DFT results

r²SCAN on r²SCAN+rVV10 geometries predicts that a surface O atom (bonded to 2 Zr, and to Si of the adsorbate; 0.1 Å above the adsorbate-free surface's top heavy atom) beside reacted SiMeCl3 (split into CH3Cl2Si (on O and Zr) and Cl (on Zr)) on bare monoclinic ZrO2(-111) (coverage 0.75 per nm²) (remark: other products may be lower) has a Bader charge on O in the ground state of -1.52 e and an atoms-in-molecules (AIM) charge on O with the core vacancy present and its charge counted of -0.89 e.